We ran LAK on r2SCAN geometries on an O atom (bonded to 1 In, 2 Ga and 1 Zn; 3.49 Å from the defect) at interstitial H (charge -1; as H on metal; nearest metals Zn at 1.6 Å, In at 2.0 Å, Zn at 2.5 Å, Zn at 2.5 Å and Ga at 3.0 Å) in am-InGaZnO4 (remark: such values missed their lab check; a learned potential made the glass; usually not the lowest form at this charge) and found that its oxygen-17 quadrupolar coupling C_Q is -3.18 MHz.